DFT results

## InSiTe3, ultrathin sheet, in-plane εxx = εyy = +3%
DFT-LDA results
remark: doubtful
mean electron effective mass: 0.30 m_e

## Ge3Cl4Br2 (P-3m1)
SCAN+rVV10 results
mean electron effective mass: 0.55 m_e

## Cs2TeCl4Br2 (I4/mmm, no. 139)
HSE06 hybrid DFT results
mean electron effective mass: 0.62 m_e

## In5Ga3S8 (P3m1)
DFT-LDA results
mean electron effective mass: 0.15 m_e

## Hf2SnS2Se4 (P3m1), at 1 GPa
OFR2 results
mean electron effective mass: 0.44 m_e

## C10H12N4O5S (P1, no. 1)
r2SCAN+D3(BJ) results
remark: doubtful
mean electron effective mass: 8.58 m_e

## Al4GaNP4 (Imm2, no. 44), +1% strain applied along the [001] axis
DFT-LDA results
mean electron effective mass: 0.20 m_e

## YSc6InN8 (C2/m), +3% biaxial strain in the (001) plane
r2SCAN meta-GGA results
mean electron effective mass: 0.32 m_e